CaCl2-type platinum(IV) oxide, Cu_i defect, chemical potential limit: equilibrium with host decomposition phases by r2SCAN with HSE06 band edges -> defect formation energy ΔH_D,q (q = +2, E_F = E_V) 1.37 eV, defect formation energy ΔH_D,q (q = +1, E_F = E_V) 2.42 eV, defect formation energy ΔH_D,q (q = 0, E_F = E_V) 4.31 eV
alpha-Al2O3 (R-3c), Y on Al's site next to a vacancy of O by HSE06 (remark: another spin is within 0.1 eV) -> total magnetic moment in charge state -2 0 μB
ScTiCu4 (P4/mmm), (100) surface, ending in half a plane of ScCu2 over TiCu2 by r2SCAN -> work function 3.79 eV
B1 Ba2 F1 N2 (Pnma, orthorhombic), C_N defect, Wyckoff site 4c, atomic coordinates 0.31, 0.25, 0.74 by r2SCAN with HSE06 band edges -> unpaired-electron count n_unp at a net charge of +1 2, unpaired-electron count n_unp at a net charge of 0 1, unpaired-electron count n_unp at a net charge of -1 0.00